Na3LaSb2 (space group P2_1/m, monoclinic)
functional: r2SCAN+rVV10
net magnetic moment μ: 0.00 μB per atom

Na2NiO3 (space group C2/m, monoclinic)
functional: DFT (PBE)
net magnetic moment μ: 0.00 μB per atom

Li2MnBr4 (space group Cmmm, orthorhombic)
functional: r2SCAN+U
net magnetic moment μ: 0.00 μB per atom

CaTh2NbSn5 (space group Cmcm, orthorhombic)
functional: r2SCAN meta-GGA
net magnetic moment μ: 0.00 μB per atom